First-principles data

Mo3Si [Pm-3n], P migration by the interstitial mechanism, at the highest saddle for diffusion in three dimensions, P next to 5 Mo and 2 Si, host Mo displaced off the lattice sites / DFT (r2SCAN) (remark: rough, from a coarse k-mesh) / V_rel: 19.5 Å3